Q: What does r2SCAN with half a core hole give for an O atom (neighbours Ga at 1.87 Å (which has 4 O), In at 2.16 Å (5 O), Zn at 2.26 Å (5 O), In at 2.34 Å (5 O); 2.39 Å from the defect) at an O vacancy (charge +2; the missing O was bonded to 3 In and 1 Zn; nearest metals Zn at 1.7 Å, In at 2.2 Å, In at 2.3 Å, Ga at 3.1 Å and Ga at 3.3 Å) in amorphous InGaZnO4 (broadened by 1 eV, energy scale aligned to the experimental peak of ZnO) (remark: such values missed their lab check; a learned potential made the glass; includes a lasting rearrangement of the glass)?
A: The O K-edge absorption onset at a cross section of 0.25 Mb is 531.42 eV, the centre of gravity of the oxygen K-edge X-ray absorption spectrum over 528–548 eV is 538.17 eV, the X-ray absorption peak energy E_p (O K edge, 1st of 2 peaks) is 533.7 eV and the O K-edge photoabsorption peak location (no. 2 of 2) is 536.9 eV.